According to rev-vdW-DF2, CHCHCHCHCHO adsorbed on Ru(0001) has a nearest surface Ru distance from adsorbate C of 2.06 Å, a nearest surface Ru distance from adsorbate H of 1.97 Å, a nearest surface Ru distance from adsorbate O of 2.06 Å, a maximum C-C bond length within the adsorbate of 1.45 Å, a length of the C–H bond in the adsorbed state of 1.15 Å and a length of the C–O bond in the adsorbed state of 1.31 Å.